DFT results

The (102) surface of Sm5Ag2Sb in I4/mcm was studied in r2SCAN+rVV10, where its vacuum work function equals 3.16 eV. Sc4SiS2(011) in Cmcm was studied in r2SCAN meta-GGA, where its vacuum work function equals 2.73 eV. Within r2SCAN+D4, YTe3(010) in Cmcm is found to have a vacuum work function of 4.95 eV. Within r2SCAN meta-GGA, Ti2PSe2(0001) in P6_3/mmc is found to have a vacuum work function of 5.48 eV. Within r2SCAN+rVV10, the (010) surface of CuInUS3 in Cmcm is found to have a vacuum work function of 4.22 eV. Within r2SCAN+rVV10, the (110) surface of La3CSb in Pm-3m is found to have a vacuum work function of 2.47 eV. Within r2SCAN meta-GGA, the (107) surface of Ta9Au2 in I4/mmm is found to have a vacuum work function of 4.11 eV. Within r2SCAN meta-GGA, LaTh(100) in P4/mmm is found to have a vacuum work function of 3.07 eV. The (130) surface of TiSb2 in Pnnm was studied in r2SCAN+rVV10, where its vacuum work function equals 4.40 eV. YBi2Cu3O3Se3(302) in Pmmn was studied in r2SCAN meta-GGA, where its vacuum work function equals 3.76 eV. TiNb2N4(0001) in P6_3/mmc was studied in r2SCAN meta-GGA, where its vacuum work function equals 6.57 eV. Within r2SCAN meta-GGA, Sc2B3C(110) in Imm2 is found to have a vacuum work function of 3.69 eV.